First-principles data

With r2SCAN, we obtain for Ru3CuAl4 (Pmmm) a lattice constant a of 3.058 Å, a lattice constant b of 4.130 Å and a lattice constant c of 8.334 Å. Calculations on Sn₄Ge₃Si₅ (Pm, No. 6) with r2SCAN yield a lattice constant a of 7.220 Å, a lattice constant b of 4.135 Å and a lattice constant c of 10.20 Å. With HSE06, we obtain for CaY2O4 (Cmcm) a lattice constant a of 3.296 Å, a lattice constant b of 10.97 Å and a lattice constant c of 10.88 Å. Calculations on a copper-for-zinc substitution (CuZn) in Ta₂FeIr₂NiZn₂ (P4̄m2, No. 115) (1-in-8 replacement) with PBEsol yield a lattice constant a of 3.987 Å, a lattice constant c of 6.881 Å, a mean distance from the doped site to its 12 nearest neighbours of 2.683 Å and a change in volume per atom of -0.353 %.